Compound & Space group & System & Theory & Remark & Result \\
\hline
YLa5O9 & P3m1 & - & PET-OMAD-S+D3(BJ) (machine-learned potential) & doubtful: it relaxed to a cell whose proportions differ from the given one's by over 8% & lowest Γ-point phonon frequency excluding acoustic modes (imaginary reported as negative) 62.58 cm^-1 \\
La2BaS4 & Fd-3m & - & DFT (r2SCAN) & - & hole effective mass (harmonic mean over directions) 1.047 m_0; frequency of the highest optical mode at Γ in the computed cell 285.9 cm^-1 \\
Al2In3NP4 & R3m & - & GFN1-xTB (tight binding) & without LO-TO splitting & top zone-centre optical mode 534 cm^-1 \\
In2CuAsTe2 & I-4m2 & - & B3PW91 & - & calculated smallest valence-to-conduction band gap at the same k-point 0.766 eV \\
Cu4SrP2 & R-3m & - & v2-sregTM & - & electronic density of states near the Fermi level (within about 0.2 eV) 0.231 states/eV per atom \\
AlBP2 & P-4m2 & at 8 GPa & DFT (r2SCAN) & - & average volume per atom 14.9 Å³ per atom \\
Al2Te2BrI & Cm & - & DD-r²SCANH & - & calculated smallest valence-to-conduction band gap at the same k-point 3.596 eV \\
RbMgAuSe2 & P2/c & - & r²SCAN+D3(BJ)+SOC & doubtful & hole effective mass (harmonic mean over directions) 0.600 m_0 \\